First-principles data

| Compound | System | Functional | Remark | Result |
|---|---|---|---|---|
| short-circuited thin-film capacitor of (001)-oriented P4mm BaTiO3 contacted by the SrO planes of two SrRuO3(001) electrodes | 17 cation planes thick, ending in TiO2, cubic perovskite SrRuO3 strained to fit the film, abrupt single-domain model, with Hf in place of all the outermost cations at its top interface, polarized away from the top interface, planes counted from the interface that the polarization points away from | r²SCAN+rVV10 | not checked against measurements | mean cation Bader charge in cation plane 13 2.30 e; mean cation Bader charge in cation plane 14 1.56 e; mean cation Bader charge in cation plane 15 2.30 e; mean cation Bader charge in cation plane 16 1.56 e; mean cation Bader charge in cation plane 17 2.29 e |
| t-BaTiO3(001) (space group P4mm) between Co-terminated CoAl(001) electrodes in short circuit | 17 cation layers, BaO-terminated, CsCl-type CoAl strained to match the film, abrupt interfaces, single domain, layers numbered from the interface the polarization points away from | r²SCAN+rVV10 | not checked against measurements | mean cation Bader charge in cation plane 13 1.56 e; mean cation Bader charge in cation plane 14 2.30 e; mean cation Bader charge in cation plane 15 1.56 e; mean cation Bader charge in cation plane 16 2.26 e; mean cation Bader charge in cation plane 17 1.39 e |
| shorted TiC/BaTiO3/TiC ferroelectric capacitor (tetragonal P4mm film, all layers (001)-oriented) | 17 cation planes thick, ending in TiO2, rock-salt TiC strained to fit the film, abrupt single-domain model, planes counted from the interface that the polarization points away from | r²SCAN+rVV10 | not checked against measurements; the electrode is strained by up to 8.2% | mean cation Bader charge in cation plane 13 2.30 e; mean cation Bader charge in cation plane 14 1.56 e; mean cation Bader charge in cation plane 15 2.30 e; mean cation Bader charge in cation plane 16 1.56 e; mean cation Bader charge in cation plane 17 2.15 e |
| short-circuited Pt(111)/wurtzite Al0.67Sc0.33N(0001)/Pt(111) capacitor | 16-cation-layer monodomain film, minority cations ordered in zigzag chains, sharp interfaces, fcc Pt electrodes strained to the film lattice, layer index increasing in the direction of the polarization | r²SCAN+rVV10 | not checked against measurements | mean cation Bader charge in cation plane 13 2.23 e; mean cation Bader charge in cation plane 14 2.23 e; mean cation Bader charge in cation plane 15 2.23 e; mean cation Bader charge in cation plane 16 2.19 e |
| shorted TiN/BaTiO3/TiN ferroelectric capacitor (tetragonal P4mm film, all layers (001)-oriented) | 17 cation planes thick, ending in TiO2, rock-salt TiN strained to fit the film, abrupt single-domain model, planes counted from the interface that the polarization points away from | r²SCAN+rVV10 | not checked against measurements; the electrode is strained by up to 6.1% | mean cation Bader charge in cation plane 13 2.28 e; mean cation Bader charge in cation plane 14 1.56 e; mean cation Bader charge in cation plane 15 2.28 e; mean cation Bader charge in cation plane 16 1.56 e; mean cation Bader charge in cation plane 17 2.07 e |
| a shorted capacitor of tetragonal (P4mm) PbZr0.5Ti0.5O3 (001) between Al(001) electrodes | 17 cation planes thick, ending in (Zr,Ti)O2, ordered alloy, fcc Al strained to fit the film, abrupt single-domain model, planes counted from the interface that the polarization points away from | r²SCAN+rVV10 | not checked against measurements | mean cation Bader charge in cation plane 13 2.45 e; mean cation Bader charge in cation plane 14 1.40 e; mean cation Bader charge in cation plane 15 2.45 e; mean cation Bader charge in cation plane 16 1.40 e; mean cation Bader charge in cation plane 17 2.16 e |
| a shorted capacitor of tetragonal (P4mm) PbTiO3 (001) between Pd(001) electrodes | 16 cation planes thick, ending in TiO2 below and PbO above, fcc Pd strained to fit the film, abrupt single-domain model, polarized toward the top interface, planes counted from the interface that the polarization points away from | r²SCAN+rVV10 | not checked against measurements | mean cation Bader charge in cation plane 13 2.29 e; mean cation Bader charge in cation plane 14 1.43 e; mean cation Bader charge in cation plane 15 2.29 e; mean cation Bader charge in cation plane 16 1.12 e |
| t-BaTiO3(001) (space group P4mm) between Ir-terminated IrAl(001) electrodes in short circuit | 16 cation planes thick, ending in TiO2 below and BaO above, CsCl-type IrAl strained to fit the film, abrupt single-domain model, polarized away from the top interface, planes counted from the interface that the polarization points away from | r²SCAN+rVV10 | not checked against measurements; the electrode is strained by up to 6.2% | mean cation Bader charge in cation plane 13 1.56 e; mean cation Bader charge in cation plane 14 2.28 e; mean cation Bader charge in cation plane 15 1.57 e; mean cation Bader charge in cation plane 16 2.06 e |
| a shorted capacitor of tetragonal (P4mm) BaTiO3 (001) between Rh-ended RhAl(001) electrodes | 16 cation planes thick, ending in TiO2 below and BaO above, CsCl-type RhAl strained to fit the film, abrupt single-domain model, polarized toward the top interface, planes counted from the interface that the polarization points away from | r²SCAN+rVV10 | not checked against measurements; the electrode is strained by up to 5.7% | mean cation Bader charge in cation plane 13 2.28 e; mean cation Bader charge in cation plane 14 1.56 e; mean cation Bader charge in cation plane 15 2.27 e; mean cation Bader charge in cation plane 16 1.50 e |
| T-phase (P4mm) BaTiO3 (001) layer between two grounded Al (001) contacts | 16 cation planes thick, ending in TiO2 below and BaO above, fcc Al strained to fit the film, abrupt single-domain model, polarized toward the top interface, polarity named as it started, planes counted from the interface that the polarization points away from | r²SCAN+rVV10 | not checked against measurements; the film lost most of its polarization as it relaxed; an electrode reconstructed | mean cation Bader charge in cation plane 13 2.25 e; mean cation Bader charge in cation plane 14 1.56 e; mean cation Bader charge in cation plane 15 2.22 e; mean cation Bader charge in cation plane 16 1.48 e |
| T-phase (P4mm) KNbO3 (001) layer between two grounded Pt (001) contacts | 17 cation planes thick, ending in NbO2, fcc Pt strained to fit the film, abrupt single-domain model, planes counted from the interface that the polarization points away from | r²SCAN+rVV10 | not checked against measurements | mean cation Bader charge in cation plane 13 2.85 e; mean cation Bader charge in cation plane 14 0.83 e; mean cation Bader charge in cation plane 15 2.84 e; mean cation Bader charge in cation plane 16 0.83 e; mean cation Bader charge in cation plane 17 2.55 e |
| a shorted capacitor of tetragonal (P4mm) BaTiO3 (001) between Cr(001) electrodes | 16 cation planes thick, ending in TiO2 below and BaO above, bcc Cr strained to fit the film, single domain, polarized away from the top interface, reached by spontaneous reversal from the opposite polarity, planes counted from the interface that the polarization points away from | r²SCAN+rVV10 | not checked against measurements | mean cation Bader charge in cation plane 13 1.56 e; mean cation Bader charge in cation plane 14 2.28 e; mean cation Bader charge in cation plane 15 1.57 e; mean cation Bader charge in cation plane 16 1.85 e |
| a shorted capacitor of tetragonal (P4mm) BaTiO3 (001) between Pt(001) electrodes | 25 cation planes thick, ending in TiO2, fcc Pt strained to fit the film, abrupt single-domain model, planes counted from the interface that the polarization points away from | r²SCAN+rVV10 | not checked against measurements | mean cation Bader charge in cation plane 13 2.29 e; mean cation Bader charge in cation plane 14 1.56 e; mean cation Bader charge in cation plane 15 2.29 e; mean cation Bader charge in cation plane 16 1.56 e; mean cation Bader charge in cation plane 17 2.29 e; mean cation Bader charge in cation plane 18 1.56 e |
| a shorted capacitor of tetragonal (P4mm) KNbO3 (001) between Pd(001) electrodes | 17 cation planes thick, ending in KO, fcc Pd strained to fit the film, abrupt single-domain model, planes counted from the interface that the polarization points away from | r²SCAN+rVV10 | not checked against measurements | mean cation Bader charge in cation plane 13 0.83 e; mean cation Bader charge in cation plane 14 2.86 e; mean cation Bader charge in cation plane 15 0.83 e; mean cation Bader charge in cation plane 16 2.83 e; mean cation Bader charge in cation plane 17 0.80 e |
| a shorted capacitor of tetragonal (P4mm) PbTiO3 (001) between VN(001) electrodes | 17 cation planes thick, ending in TiO2, rock-salt VN strained to fit the film, abrupt single-domain model, planes counted from the interface that the polarization points away from | r²SCAN+rVV10 | not checked against measurements; the electrode is strained by up to 5.3% | mean cation Bader charge in cation plane 13 2.29 e; mean cation Bader charge in cation plane 14 1.43 e; mean cation Bader charge in cation plane 15 2.28 e; mean cation Bader charge in cation plane 16 1.44 e; mean cation Bader charge in cation plane 17 2.00 e |
| short-circuited thin-film capacitor of (001)-oriented P4mm BaTiO3 contacted by the SrO planes of two SrMoO3(001) electrodes | 17 cation planes thick, ending in TiO2, cubic perovskite SrMoO3 strained to fit the film, abrupt single-domain model, planes counted from the interface that the polarization points away from | r²SCAN+rVV10 | not checked against measurements | mean cation Bader charge in cation plane 13 2.29 e; mean cation Bader charge in cation plane 14 1.56 e; mean cation Bader charge in cation plane 15 2.28 e; mean cation Bader charge in cation plane 16 1.56 e; mean cation Bader charge in cation plane 17 2.26 e |